DFT results

| Crystal | Space group | System | Method | Result |
|---|---|---|---|---|
| ilmenite-type zinc metatitanate | - | (0001) plane strained biaxially by +3%, remaining dimensions unchanged | mBJ | CBM effective mass 3.09 m_0 |
| W3MoS8 | Imm2 | - | rev-vdW-DF2 | harmonic average of the effective mass of holes over crystal directions 0.717 m_0 |